Task: estimate the r2SCAN result for LiAu$_{2}$ (#63).
Answer: interband contribution to ε$_{2}$ at 0.5 eV 53, interband contribution to ε$_{2}$ at 0.75 eV 39, interband contribution to ε$_{2}$ at 1 eV 32, interband contribution to ε$_{2}$ at 1.25 eV 33, interband contribution to ε$_{2}$ at 1.5 eV 19 and interband contribution to ε$_{2}$ at 2 eV 13

Task: estimate the r2SCAN result for ScNbCo$_{2}$ (#123).
Answer: R(450 nm) 52 %, R(550 nm) 51 %, R(633 nm) 50 % and R(650 nm) 50 %

Task: estimate the r2SCAN result for Y$_{4}$C$_{2}$PH (#63).
Answer: heat of formation -0.9 eV atom⁻¹

Q: What does r2SCAN with spin–orbit coupling give for SiBrCl (#9)?
A: The SOC-corrected r2SCAN band gap is 2.08 eV.

Q: What does r2SCAN+rVV10 give for NaInGe$_{2}$Cl$_{6}$ (#15)?
A: The unsigned quadrupole coupling constant (QCC) of In is 73.6 MHz, the frequency of the uppermost In NQR line is 11.9 MHz, the Ge-site V$_{zz}$ is -10.2 ×10²¹ V/m², the (V$_{xx}$ − V$_{yy}$)/V$_{zz}$ at the Ge site is 0.33, the unsigned quadrupole coupling constant (QCC) of Ge is 48.2 MHz and the frequency of the uppermost Ge NQR line is 7.97 MHz.

Q: What does r2SCAN give for Tl$_{3}$AuO$_{6}$ (#2)?
A: The electronic density of states at the Fermi level N(E$_{F}$) is 0.019 per eV per atom.

Q: What does r2SCAN+rVV10 shifted to the HSE06 gap give for SrPb$_{2}$Se$_{3}$ (#71)?
A: The refractive index along the a axis at 589 nm is 3.74, the refractive index for 589 nm light polarised parallel to the b-axis is 5.14 and the real part of the refractive index for E ∥ c at 589 nm is 3.72.

Q: What does r2SCAN give for MgAl$_{2}$Ge$_{2}$ (#164)?
A: The Fermi-level DOS projected onto Al 3p orbitals (per eV per Al atom) is 0.037, the Fermi-level DOS projected onto Ge 4s orbitals (per eV per Ge atom) is 0.009 and the Fermi-level DOS projected onto Ge 4p orbitals (per eV per Ge atom) is 0.12.

Task: estimate the r2SCAN result for Cu$_{3}$Si (#221).
Answer: heat of formation 0.0 eV atom⁻¹
In the lab, Cu3Si (phase not stated) shows a formation enthalpy of -13.6 kJ/mol, or -0.0352 eV/atom.

Task: estimate the r2SCAN+rVV10 result for CsYbS$_{2}$ (#194).
Answer: mean net atomic charge of Cs from Bader analysis 0.78 e, mean net atomic charge of Yb from Bader analysis 1.88 e and mean net atomic charge of S from Bader analysis -1.33 e

Q: What does r2SCAN give for YbRuB$_{4}$ (#55)?
A: The magnetic moment per atom is 0.0 μ_B/atom.

Q: What does r2SCAN give for MgPd2In4 (R-3m)?
A: The lightness in the CIE L*a*b* color space is 87, the a* value is 6, the colour coordinate b* is 3 and the chroma (C*$_{ab}$) is 7.

Task: estimate the r2SCAN+rVV10 result for MnTi$_{2}$Te$_{6}$ (#164).
Answer: Fermi-level DOS projected onto Mn 3d orbitals (per eV per Mn atom) 0.33, Fermi-level DOS projected onto Ti 3d orbitals (per eV per Ti atom) 1.03, Fermi-level DOS projected onto Te 5s orbitals (per eV per Te atom) 0.010 and Fermi-level DOS projected onto Te 5p orbitals (per eV per Te atom) 0.31

Task: estimate the r2SCAN+rVV10 result for PbGe$_{5}$Br$_{12}$ (#12).
Answer: heat of formation -0.6 eV atom⁻¹

Q: What does r2SCAN give for TaMoRhPt (#47)?
A: The Fermi-level DOS projected onto Ta 5d orbitals (per eV per Ta atom) is 0.34, the Fermi-level DOS projected onto Mo 4d orbitals (per eV per Mo atom) is 0.76, the Fermi-level DOS projected onto Rh 4d orbitals (per eV per Rh atom) is 0.29 and the Fermi-level DOS projected onto Pt 5d orbitals (per eV per Pt atom) is 0.19.

Task: estimate the r2SCAN+rVV10 result for C$_{10}$H$_{14}$Cu$_{2}$N$_{4}$O$_{8}$ (#2).
Answer: energy above the ground-state hull 220 meV atom⁻¹, crystal binding energy relative to isolated atoms 4.68 eV atom⁻¹ and density 2.18 g/cc